DFT results

cubic Al (aluminum) (Fm3̄m, #225), interstitial N-N pair, 108-site supercell, N–N distance 3.20 Å, no shared host neighbors, each N coordinated by 4 Al / r²SCAN / V_rel(pair) − ΣV_rel(isolated defects): -0.9 Å^3 / max. displacement of a matrix atom: 0.17 Å / q_Bader(N): -2.46 e / nearest N–Al separation: 1.85 Å
Cu (Fm-3m), Ag-C pair (Ag on Cu's site and interstitial C), 108-site supercell, 3.06 Å apart, sharing 3 host neighbours, C beside 6 Cu / r²SCAN / V_rel(pair) − ΣV_rel(isolated defects): -0.3 Å^3 / max. displacement of a matrix atom: 0.16 Å / q_Bader(Ag): -0.13 e / nearest Ag–Cu separation: 2.59 Å / off-center displacement of Ag: 0.00 Å / q_Bader(C): -0.93 e